DFT results

At the r2SCAN+rVV10 with HSE06 band edges level, the yttrium fluoride (010) (β-YF3 type)/osmium(0001) interface shows an n-type Schottky barrier of 4.05 eV.
At the r2SCAN meta-GGA level, the interface between crystalline Ti3TaC4 and a-HfO2, with 2 interfacial O atoms per nm² (remark: a learned potential made the glass; this method failed its lab check) shows an effective work function of 3.508 eV.